DFT results

Ca3Ga2Si4 in C2/m
functional: r2SCAN
ε1 at 633 nm: 1.6
Im(ε) at 633 nm: 6.1

BaAu3Sn in P4/nmm
functional: r2SCAN
per-atom electron population of the occupied Sn(5p) states: 3.3
Sn 5p-band center vs. EF (occupied states): -3.31 eV

Hf3Mn4Si4 in Immm
functional: r2SCAN
average volume per atom: 15.1 Å^3/atom

La2MgZn3Ga4 in P-4m2
functional: r2SCAN
lanthanum electric field gradient (Vzz): 6.89 ×10²¹ V/m²
La quadrupolar asymmetry parameter ηQ: 0.40
unsigned quadrupole coupling constant (QCC) of La: 34.3 MHz
highest nuclear quadrupole resonance frequency of lanthanum: 7.23 MHz
magnesium electric field gradient (Vzz): -1.00 ×10²¹ V/m²
Mg quadrupolar asymmetry parameter ηQ: 0.00

Sr6Sc2Al4O15 in C2
functional: r2SCAN
elastic constant C44: 75.5 GPa
elastic constant C55: 79.9 GPa
elastic constant C66: 61.4 GPa
elastic constant C15: -3.3 GPa
elastic constant C25: 3.2 GPa
elastic constant C35: -2.1 GPa

Cu7Ag2Au2 in P-1
functional: r2SCAN
per-atom electron population of the occupied Cu(3d) states: 9.8
Cu 3d-band center vs. EF (occupied states): -2.69 eV
per-atom electron population of the occupied Ag(4d) states: 9.9
Ag 4d-band center vs. EF (occupied states): -5.02 eV
per-atom electron population of the occupied Au(5d) states: 9.8
Au 5d-band center vs. EF (occupied states): -4.89 eV

C18H38N4O8 in P-1
functional: HSE06
calculated band gap Eg: 6.70 eV

Sc2SiSe in Cmcm
functional: r2SCAN
unscreened Drude plasma frequency ħω_p: 3.00 eV
minimum unscreened plasma energy over polarizations: 2.04 eV
position of the lowest plasmon resonance: 17.71 eV
opaque-surface solar absorptance α_sol: 56 %
visible light transmittance of a 10 nm film: 40 %
spectral width of the hyperbolic regime: 0.00 eV

Ba2Pd3GaSn4 in P-4m2
functional: r2SCAN
Fermi-level DOS including spin-orbit effects: 0.43 per eV per atom

Ru2NbIn in P4/mmm
functional: r2SCAN
Ru–Nb nearest-neighbor distance: 2.70 angstrom
Ru–In nearest-neighbor distance: 2.82 angstrom

BaZnIn3 in I-4m2
functional: r2SCAN
E_form: -0.44 eV per atom

La2NbIr4Ge3 in P-4m2
functional: r2SCAN
g(EF): 0.73 per eV per atom

pectolite (NaCa2Si3O8(OH))
functional: HSE06
calculated band gap Eg: 6.76 eV

Sc4SiTe2Se in P2/m
functional: r2SCAN
ε2 at 3 eV excluding the intraband (Drude) term: 7.8
ε2 at 5 eV excluding the intraband (Drude) term: 7.9

RhCuZn2 in P4/mmm
functional: r2SCAN
rhodium 4d density of states at the Fermi energy per eV per rhodium atom: 0.29
copper 3d density of states at the Fermi energy per eV per copper atom: 0.034
zinc 3d density of states at the Fermi energy per eV per zinc atom: 0.006

Nd3InC in Pm-3m
functional: r2SCAN
ε2 at 3 eV excluding the intraband (Drude) term: 12
ε2 at 5 eV excluding the intraband (Drude) term: 5.4